DFT results

slab model of the monoclinic ZrO2 (011) surface (P21/c, free-standing, 8 cation layers), O → NH substitution, 1 per 38 Å² on each side
functional: HSE06 on r2SCAN+rVV10 geometries
remark: not checked against measurements; sensitive to the arrangement of H
vacuum-level difference ΔE_vac between the two sides (absolute value): 0.00 eV
shift in bulk-based ionization potential from the bare-slab value (averaged over both surfaces): 0.04 eV

a free-standing (010) film of 6 cation layers cut from polar orthorhombic (Pca21) HfO2, polar axis c, with 1 NH3 taken up on each face per 26 Å² cell
functional: LDA on r2SCAN+rVV10 geometries
remark: not checked against measurements; sensitive to the arrangement of H
vacuum-level difference ΔE_vac between the two sides (absolute value): 0.01 eV

free-standing (101) slab of tetragonal (P42/nmc) Hf0.5Zr0.5O2 with 2 cation layers, indices in the a, b, c = 3.6, 3.6, 5.2 Å setting, Hf/Zr alternating plane by plane, after adsorption of 4 H2O per side per 45 Å² cell
functional: r2SCAN+rVV10
remark: not checked against measurements; sensitive to the arrangement of H
vacuum-level difference ΔE_vac between the two sides (absolute value): 0.02 eV
shift in bulk-based ionization potential from the bare-slab value (averaged over both surfaces): -1.71 eV

freestanding (101)-oriented rutile TiO2 (P42/mnm) film 6 cation layers thick, 2×1 in-plane cell, uptake of 1 NH3 per face per 50 Å²
functional: PBEsol on r2SCAN+rVV10 geometries
remark: not checked against measurements; sensitive to the arrangement of H
vacuum-level difference ΔE_vac between the two sides (absolute value): 0.00 eV

free-standing α-Al2O3(10-10) slab (corundum, R-3c) with 12 cation layers, indexed with a = 4.8 Å, b = 4.8 Å, c = 13.0 Å, coverage of 9 H2O per 62 Å² on each surface
functional: r2SCAN+rVV10
remark: not checked against measurements; some molecules are loosely bound and turn easily; sensitive to the arrangement of H
vacuum-level difference ΔE_vac between the two sides (absolute value): 0.01 eV